Computed values

According to r2SCAN, Ge3C (P21/m, monoclinic) has a theoretical density of 5.449 g/cm3, an average distance from each atom to its closest neighbor of 2.118 Å, a lattice parameter a of 6.013 Å, a b lattice parameter of 3.724 Å, a unit cell dimension c of 6.256 Å and a β angle of the conventional unit cell of 90.65 deg.

According to PBE, Mg2TiO4 (Fd-3m, cubic) (at the lattice parameters of Mg2SiO4) has a lowest q = 0 optical phonon frequency ν_opt (minus sign if imaginary) of 203.5 1/cm, a direction-averaged optical dielectric constant of 3.731, a static refractive index n(0) averaged over directions of 1.932 and an optical anisotropy Δn (n_e − n_o) of 0.000. Experimentally, unstrained Mg2TiO4 (cubic, Fd-3m) has a refractive index of 1.959 (at 589 nm).

At the PBE level, BaCaTi2O6 (P4mm, tetragonal) (biaxially strained by -2% in the (001) plane) shows a volume per atom of 13.6 Å^3/atom.

At the MACE-MPA-0 (machine-learned potential) level, Sc2GaAlSe6 (R3, rhombohedral) shows a volume per atom of 23.6 Å^3/atom.

At the r2SCAN level, Ta3VO10 (Amm2, orthorhombic) shows a lattice parameter a of 6.999 Å, a b lattice parameter of 7.027 Å, a unit cell dimension c of 9.249 Å, a theoretical density of 5.503 g/cm3, an average distance from each atom to its closest neighbor of 1.813 Å and a minimum distance from Ta to its nearest neighbors of 1.846 Å.

According to r2SCAN+D4, CuCd2ZnO4 (Amm2, orthorhombic) (remark: doubtful: it includes the strain energy of another functional's geometry) has a formation enthalpy of -1.15 eV atom⁻¹.

At the PET-OMAD-S (machine-learned potential) level, TiMoSeS (P3m1, trigonal) (+0.75% uniaxial deformation along [11-20]) shows an E_strain of 0.447 meV atom⁻¹ and a uniaxial stress (tension positive) of 1.307 GPa.

According to HSE06@PBE, ordered ZnS0.5Se0.5 (P-4m2, tetragonal) (biaxially strained by -0.8% in the (001) plane) has a calculated bandgap of 2.74 eV.

According to PBE, SmPd2Zn2 (I4/mmm, tetragonal) has a density of states within about 0.2 eV of the Fermi energy of 2.532 states/eV per atom, a spin polarization near the Fermi level of 87.57 % and a maximum local spin moment of 5.500 μ_B.

According to MEAM (force field), TiN (P63/mmc) (-1% uniaxial strain along [11-20]) has an E_strain of 2.089 meV atom⁻¹ and a uniaxial stress (tension positive) of -7.000 GPa.

According to PET-OMat-S (machine-learned potential), InAl2N3 (Cmc21, orthorhombic) (biaxially strained by +2% in the (001) plane) has a volume per atom of 12.5 Å^3/atom.

According to PBE, ZrTaTi2Si4 (Pmmm) (at 6 GPa) has a calculated bandgap of 0.00 eV.